Calculations on Al2CaGa2O7 (P-1) with LDA (remark: doubtful: it includes the strain energy of another functional's geometry) yield an energy relative to the composition-weighted average of CaGa4O7 and CaAl4O7 in their C2/c forms of 3.473 meV atom⁻¹.